First-principles data

Bi1 Lu1 O4 (P21/c); HSE06; shortest distance from Bi to its first shell of neighbours 2.035 Å; longest distance from Bi to its first shell of neighbours 2.124 Å
Ba4SnGeBi4 (Cm); r2SCAN; shortest distance from Bi to its first shell of neighbours 2.801 Å; longest distance from Bi to its first shell of neighbours 2.992 Å
Bi2 F8 Fe1 (C2/m); HSE06; shortest distance from Bi to its first shell of neighbours 2.133 Å; longest distance from Bi to its first shell of neighbours 2.831 Å